Computed values

Ge (space group Fd-3m), ordered alloy with Bi on 1 of 16 Ge sites, neutral Ge15Bi cell of symmetry F-43m, in tension along [111], other stresses relaxed
functional: DFT-PBEsol
σ_true (tension, ε = 1%): 0.72 GPa
σ_true (tension, ε = 2.5%): 1.99 GPa
σ_true (tension, ε = 5%): 4.33 GPa
σ_true (tension, ε = 7.5%): 6.38 GPa
σ_true (tension, ε = 10%): 8.23 GPa
σ_true (tension, ε = 12.5%): 9.56 GPa

NbAl₃ (space group I4/mmm), D0_22, uniaxial-strain loading perpendicular to (100), no lateral relaxation
functional: RPBE
remark: past the first instability in r2SCAN
σ_true (tension, ε = 18%): 25.9 GPa
σ_true (tension, ε = 21%): 26.8 GPa
σ_true (tension, ε = 24%): 27.0 GPa
σ_true (tension, ε = 27%): 26.6 GPa
σ_true (tension, ε = 30%): 25.9 GPa

PtAl₂ (space group Fm3̄m), fluorite phase, relaxed tensile test along [100], constant confining pressure of 8 GPa, σ and ε referenced to the hydrostatically compressed crystal
functional: RPBE
remark: past the first instability in r2SCAN
σ_true (tension, ε = 55%): 40.5 GPa
σ_true (tension, ε = 57.5%): 40.4 GPa
σ_true (tension, ε = 60%): 40.0 GPa
σ_true (tension, ε = 62.5%): 39.4 GPa